DFT results

Compound, Symmetry, Functional, Remark, Enthalpy of mixing ΔH_mix from the P4/mmm end members Sn3GeTe4 and Sn3GeSe4 [meV/atom]
ordered Sn0.75Ge0.25Te0.125Se0.875, I4/mmm, r²SCAN, doubtful: the cell and its end members may not have kept one structure, -0.887